DFT results

r²SCAN gives V_Si near the interface of SiO2 on the polar faces of 4H-SiC (0.7 Å inside 4H-SiC from interface 1, SiO2/4H-SiC on the (0001) Si face) (remark: one site in one model; a metastable level in HSE06; the defect moves or rebonds away from this site; includes a wider rearrangement of the stack; its rebonding leaves an atom further out short of a bond; a broken-symmetry spin state; the same calculation in HSE06 missed its lab check) a trap energy ET − EV for the 0/-1 transition, with EV of 4H-SiC of 1.61 eV.